Calculated properties

formula	symmetry	theory	result
Pd2In	#62	r2SCAN meta-GGA	mean Bader charge (Pd) -0.38 e; mean Bader charge (In) 0.76 e
Y2MgPdO6	#14	r2SCAN meta-GGA	mean Bader charge (Y) 2.25 e; mean Bader charge (Mg) 1.75 e; mean Bader charge (Pd) 1.46 e; mean Bader charge (O) -1.28 e
La2NiIr4As3	#115	r2SCAN meta-GGA	mean Bader charge (La) 1.62 e; mean Bader charge (Ni) 0.10 e; mean Bader charge (Ir) -0.76 e; mean Bader charge (As) -0.10 e
La3CuGeS7	P63	r2SCAN meta-GGA	mean Bader charge (La) 1.94 e; mean Bader charge (Cu) 0.40 e; mean Bader charge (Ge) 1.44 e; mean Bader charge (S) -1.10 e
Sc5Zr5Ge6	#38	r2SCAN meta-GGA	mean Bader charge (Sc) 1.40 e; mean Bader charge (Zr) 1.08 e; mean Bader charge (Ge) -2.07 e
CaLaNi8B2	#191	r2SCAN meta-GGA	mean Bader charge (Ca) 1.33 e; mean Bader charge (La) 1.41 e; mean Bader charge (Ni) -0.27 e; mean Bader charge (B) -0.30 e
hcp Eu	P63/mmc	r2SCAN meta-GGA	mean Bader charge (Eu) 0.03 e
PdCrTiO6	#102	r2SCAN meta-GGA	mean Bader charge (Pd) 1.58 e; mean Bader charge (Cr) 2.10 e; mean Bader charge (Ti) 2.37 e; mean Bader charge (O) -1.01 e
Sc3Zn11	Immm	r2SCAN meta-GGA	mean Bader charge (Sc) 1.55 e; mean Bader charge (Zn) -0.42 e
Ni6Rh2Zn	#12	r2SCAN meta-GGA	mean Bader charge (Ni) 0.06 e; mean Bader charge (Rh) -0.37 e; mean Bader charge (Zn) 0.37 e
NbNi5Zn4	#123	r2SCAN meta-GGA	mean Bader charge (Nb) 0.84 e; mean Bader charge (Ni) -0.34 e; mean Bader charge (Zn) 0.22 e
BiSb2Te4	#166	r2SCAN+rVV10	mean Bader charge (Bi) 0.62 e; mean Bader charge (Sb) 0.49 e; mean Bader charge (Te) -0.40 e
Sc2WRu3	#65	r2SCAN meta-GGA	mean Bader charge (Sc) 1.53 e; mean Bader charge (W) 0.63 e; mean Bader charge (Ru) -1.23 e
Nb2NiZn3	P63/mmc	r2SCAN meta-GGA	mean Bader charge (Nb) 0.76 e; mean Bader charge (Ni) -0.68 e; mean Bader charge (Zn) -0.28 e
ScAuAl2	P4/mmm	r2SCAN meta-GGA	mean Bader charge (Sc) 1.44 e; mean Bader charge (Au) -2.09 e; mean Bader charge (Al) 0.32 e
LaFeGa4	#51	r2SCAN meta-GGA	mean Bader charge (La) 1.37 e; mean Bader charge (Fe) -0.34 e; mean Bader charge (Ga) -0.26 e